HSE06 on r2SCAN geometries gives substitutional Ga on the Si site at the C core of the vacancy Frank partial in SiC (space group P63mc, No. 186) (4H, 1/4[0001] Burgers vector, ⟨11-20⟩ line, (0001) fault, lowest core configuration found, one defect per 12.3 Å of dislocation line) (remark: the same calculation in r2SCAN missed its lab check in Si; the clean core has a lower form, which was corrected for) a defect–dislocation binding energy for q = -1, positive for attraction of 0.87 eV and a defect–dislocation binding energy for q = 0, positive for attraction of 2.14 eV.

dielectric-dependent r2SCAN hybrid on r2SCAN geometries predicts that Se on Si's site at the 90° Shockley partial in Si (space group Fd-3m) (Burgers vector 1/6⟨112⟩, line along ⟨110⟩, glide plane (111), core structure: glide set, with the double-period reconstruction, one defect per 15.4 Å of line) (remark: the same calculation in r2SCAN missed its lab check) has a defect–dislocation interaction energy at E_F = E_g/2 above the VBM, attraction counted as positive, charge 0 at the core and +1 in bulk of 0.87 eV.